formula  space group  case  method  remark  result
Zr3Ru2NiGa3  P-62m  (10-10)-oriented surface, thickness t = 12.3 Å  optPBE-vdW  -  D(E) averaged from about 0.2 eV below to about 0.2 eV above EF 0.716 states/eV per atom
TaPt2  Pnma  (001)-oriented surface, thickness t = 17.0 Å  PBEsol  -  D(E) averaged from about 0.2 eV below to about 0.2 eV above EF 0.515 states/eV per atom
RhCu4Zn5  P4/mmm  (101)-oriented surface, thickness t = 11.6 Å  HSEsol  doubtful  D(E) averaged from about 0.2 eV below to about 0.2 eV above EF 0.282 states/eV per atom
alpha-titanium(III) chloride  -  -  r2SCAN+D3(BJ)  doubtful: the run may have ended in a false, metastable or unconverged electronic or spin state  D(E) averaged from about 0.2 eV below to about 0.2 eV above EF 0.710 states/eV per atom; degree of spin polarisation around EF 100 %